## Ir1 Ti2 V1 in Fm-3m
SOGGA11 results
net magnetic moment μ: 0.06 μ_B/atom

## Fe1 Zr3 (110) in P4/mmm, 9.0 Å film
r2SCAN results
remark: doubtful
net magnetic moment μ: 0.18 μ_B/atom

## Co3 Cu4 (11-20) in R3m, 6.2 Å film
r²SCAN+rVV10 results
net magnetic moment μ: 0.82 μ_B/atom

## Hf1 N3 V1 Zr1 in Imm2
HSE06 results
net magnetic moment μ: 0.37 μ_B/atom

## Ba1 Co2 La1 O5 in P4/mmm
HSE03 results
net magnetic moment μ: 0.77 μ_B/atom

## TiVO4 in Pmma, (110) surface, 7.9 Å film
HSE06 results
net magnetic moment μ: 0.17 μ_B/atom

## Co2 Fe3 Mn1 (010) in Cmmm, 11.9 Å film
PBEsol results
net magnetic moment μ: 2.12 μ_B/atom

## Co5 Cu1 Ga4 in P4/mmm
HSE12s results
remark: doubtful: the run may have ended in a false, metastable or unconverged electronic or spin state
net magnetic moment μ: 0.84 μ_B/atom

## elpasolite K2NaCrF6 (110), 5.8 Å film
r2SCAN results
net magnetic moment μ: 0.30 μ_B/atom

## Ge2 Mn2 Zr1 (100) in I4/mmm, 5.6 Å film
LDA results
net magnetic moment μ: 1.39 μ_B/atom

## Ba2 F6 Ni1 in P-3m1
SOGGA results
net magnetic moment μ: 0.22 μ_B/atom

## Co2 Cr1 Ge1 in Cmmm
PBEsol results
net magnetic moment μ: 1.00 μ_B/atom

## CeCuOTe in P4/nmm, (100) surface, 4.0 Å film
r2SCAN results
net magnetic moment μ: 0.25 μ_B/atom

## Co2 Ni3 in C2/m
HSE06 results
remark: doubtful: the cell isn't fully relaxed
net magnetic moment μ: 1.30 μ_B/atom

## Cu2 Fe1 Pt1 (100) in I-4m2, 7.4 Å film
HSE06 results
net magnetic moment μ: 0.92 μ_B/atom

## Co2 Ni2 Pt1 (110) in I4/mmm, 3.6 Å film
PBEsol results
net magnetic moment μ: 1.10 μ_B/atom

## Fe2Pt2PdNi in Cm, (010) surface, 7.6 Å film
PBEsol results
net magnetic moment μ: 1.35 μ_B/atom

## Br6 Mn1 Tl2 in Fm-3m
HSE06 results
net magnetic moment μ: 0.33 μ_B/atom

## Al4 Co5 Ti1 (101) in P4/mmm, 5.6 Å film
r2SCAN results
remark: doubtful
net magnetic moment μ: 0.44 μ_B/atom

## FeTi2O5 in Cmcm, (001) surface, 20.0 Å film
r²SCAN+rVV10 results
net magnetic moment μ: 0.50 μ_B/atom

## Co5Pd in P-3m1, (10-10) surface, 6.6 Å film
HSE06 results
remark: doubtful: the cells may be in different spin or electronic states, so their differences needn't come from the stated change
net magnetic moment μ: 1.72 μ_B/atom

## Mn2 Pd3 (001) in I4/mmm, 15.5 Å film
PBEsol results
remark: not the ground state
net magnetic moment μ: 1.79 μ_B/atom

## Al4 Co1 Ir5 (110) in P4/mmm, 8.4 Å film
PBEsol results
net magnetic moment μ: 0.26 μ_B/atom

## Fe6 Ni2 Pt1 (001) in C2/m, 10.5 Å film
HSE06 results
net magnetic moment μ: 2.28 μ_B/atom